Calculated properties

* ramsdellite-type TiO2, +2% biaxial strain in the (100) plane: GFN1-xTB (tight binding) energy relative to the unstrained cell 5.430 meV/atom, mean in-plane stress, positive in tension 4.279 GPa
* Cs4RbCuSb2 in R-3m, +2% uniaxial strain along [1-100], other dimensions held: HSE06 hybrid DFT mean distance to the nearest neighbour 3.380 Å, shortest distance from Sb to its first shell of neighbours 2.523 Å, longest distance from Sb to its first shell of neighbours 2.523 Å
* NbOBrI2 in C2/m, +1% biaxial strain in the (010) plane, other dimensions held: rev-vdW-DF2 computed smallest direct gap 0.697 eV
* Ta7Mo in P4/mmm: EAM (force field) volume 17.6 Å³ per atom
* Sc4Mn2Fe2Si3Ge in Pm, +3% biaxial strain in the (010) plane: HSE06 hybrid DFT computed band gap 0.00 eV
* KBaBi in F-43m: CAM-B3LYP volume 49.1 Å³ per atom
* Ca2Pd2Ag in C2/c: GGA-PBEsol bulk modulus 66 GPa
* La2FeGaC in P4/mmm: HSE06 hybrid DFT (remark: doubtful) lowest optical phonon at the zone centre (negative if imaginary) 46.32 cm⁻¹